First-principles data

Q: What does HSE give for V_Ga + H near the Al2O3/GaN(0001) interface (in the GaN, 3.4 Å away from interface 1 with Al2O3, gallium face (0001)) (remark: one site in one model; not checked against measurements)?
A: The energy gained by moving H from an interstitial site 5.1 Å into GaN to the bound site, EF at the conduction-band edge of GaN is 2.93 eV.